First-principles data

C28H26CuN4O10 (P-1) | HSE | magnitude of the largest Cu magnetic moment within atomic spheres: 0.75 μ_B
BaCaCoO4 (P21/m) | HSE | magnitude of the largest Co magnetic moment within atomic spheres: 3.02 μ_B | magnitude of the largest O magnetic moment within atomic spheres: 0.44 μ_B
CaNb3O8 (Cm) | HSE | magnitude of the largest Nb magnetic moment within atomic spheres: 0.34 μ_B
monoclinic Ti₃FeNaO₈ (Cm) | HSE | magnitude of the largest Fe magnetic moment within atomic spheres: 3.92 μ_B | magnitude of the largest O magnetic moment within atomic spheres: 0.12 μ_B
cubic ZrKCs₂Cl₆ (Fm-3m) | HSE | magnitude of the largest Zr magnetic moment within atomic spheres: 0.56 μ_B
orthorhombic BaCoCm₂O₅ (Immm) | HSE | maximum magnitude of the sphere-integrated Cm moment: 6.39 μ_B | magnitude of the largest Co magnetic moment within atomic spheres: 2.49 μ_B
C16H10ClCuN5O (P-1) | HSE | magnitude of the largest Cu magnetic moment within atomic spheres: 0.68 μ_B
Rb2AgF4 (I4/mmm) | HSE | magnitude of the largest Ag magnetic moment within atomic spheres: 0.63 μ_B | magnitude of the largest F magnetic moment within atomic spheres: 0.12 μ_B
trigonal Tc₂FeRbO₈ (P-3m1) | HSE | magnitude of the largest Fe magnetic moment within atomic spheres: 3.56 μ_B | magnitude of the largest Tc magnetic moment within atomic spheres: 0.22 μ_B
orthorhombic CrGaCsF₆ (Imma) | HSE | magnitude of the largest Cr magnetic moment within atomic spheres: 3.15 μ_B
FrZnCrF6 (Imma) | HSE | magnitude of the largest Cr magnetic moment within atomic spheres: 2.42 μ_B
Ra2CuO3 (Immm) | HSE | magnitude of the largest Cu magnetic moment within atomic spheres: 0.60 μ_B
tetragonal VRb₂F₅ (P4/mmm) | HSE | magnitude of the largest V magnetic moment within atomic spheres: 1.52 μ_B
monoclinic Na₄V₂P₃O₁₂ (Cc) | HSE | magnitude of the largest V magnetic moment within atomic spheres: 1.92 μ_B
monoclinic CoY₆Se₅ (C2/m) | HSE | magnitude of the largest Co magnetic moment within atomic spheres: 1.45 μ_B | magnitude of the largest Y magnetic moment within atomic spheres: 0.14 μ_B
monoclinic Sc₂NiNa₃O₆ (C2/m) | HSE | magnitude of the largest Ni magnetic moment within atomic spheres: 0.94 μ_B
monoclinic VK₂RbF₆ (P2₁/c) | HSE | magnitude of the largest V magnetic moment within atomic spheres: 1.55 μ_B
monoclinic MoScSr₂O₆ (P2₁/c) | HSE | magnitude of the largest Mo magnetic moment within atomic spheres: 0.51 μ_B
Sr3CdRhO6 (R-3c) | HSE | magnitude of the largest Rh magnetic moment within atomic spheres: 0.58 μ_B
monoclinic MnZnRbCl₅ (C2/c) | HSE | magnitude of the largest Mn magnetic moment within atomic spheres: 4.43 μ_B
rhombohedral Cr₄Na₃F₁₂ (R-3) | HSE | magnitude of the largest Cr magnetic moment within atomic spheres: 3.15 μ_B
tetragonal MnAgNaI₄ (I-4) | HSE | magnitude of the largest Mn magnetic moment within atomic spheres: 4.53 μ_B
rhombohedral UNa₂KF₆ (R3) | HSE | magnitude of the largest U magnetic moment within atomic spheres: 2.46 μ_B
Li2MgCoCl6 (R3) | HSE | magnitude of the largest Co magnetic moment within atomic spheres: 2.70 μ_B